Compound, Space group, Case, Functional, Result
K3Lu(PO4)2, P-3, "gap: HSE06, wavelength: 589, thickness: 500", r2SCAN meta-GGA, calculated E_P at the smallest direct gap 0.00 eV
TaAg3Te2Se2, Cmm2, -, r²SCAN+rVV10, calculated E_P at the smallest direct gap 0.00 eV
AlZnSbTe, R3m, -, r²SCAN+rVV10, calculated E_P at the smallest direct gap 1.97 eV
xenotime-type lutetium arsenate, -, "gap: HSE06, wavelength: 355, thickness: 500", r2SCAN meta-GGA, calculated E_P at the smallest direct gap 0.00 eV
Mg3Ba2H10, C2/m, -, r2SCAN meta-GGA, calculated E_P at the smallest direct gap 0.71 eV
Sb2AsS2, C2/m, "gap: HSE06, wavelength: 589, thickness: 500", r²SCAN+rVV10, calculated E_P at the smallest direct gap 0.48 eV
Mo2Te3Se, P3m1, -, r2SCAN meta-GGA, calculated E_P at the smallest direct gap 0.10 eV
AlBiTeCl4, I-4, -, r²SCAN+rVV10, calculated E_P at the smallest direct gap 0.01 eV; calculated absorption onset offset E_onset − E_g 0.19 eV